Calculated properties

r2SCANh run on PbZrO3 (space group Pbam) finished: theoretical direct band gap = 3.93 eV, ρ_calc = 8.04 g/cm^3, decomposition energy ΔEd (compound minus competing phases) = 40 meV atom⁻¹ [measured: density 8.3 g/cm³]
hybrid DFT (HSE06) run on PbCa₄Te₅ (space group I4/m, #87) finished: theoretical direct band gap = 2.38 eV
r2SCAN+rVV10 run on SnTi₂O₅ (space group C2/m, #12) finished: theoretical direct band gap = 1.10 eV
DFT (r2SCAN) run on WInN₃ (space group C2/c, #15) finished: theoretical direct band gap = 1.81 eV
DFT (r2SCAN) run on RbSc3In3(NO2)F20 (space group P-1) finished: theoretical direct band gap = 4.06 eV
hybrid DFT (HSE06) run on BaHg₂As₂O₈ (space group C2/m, #12) finished: theoretical direct band gap = 3.11 eV
r2SCAN+rVV10 run on AlCd₄PTe₄ (space group P2₁, #4) finished: theoretical direct band gap = 1.43 eV
B3LYP run on CsRb₄GeO₃N₂H₃ (space group P-1, #2) finished: theoretical direct band gap = 3.23 eV, ρ_calc = 3.66 g/cm^3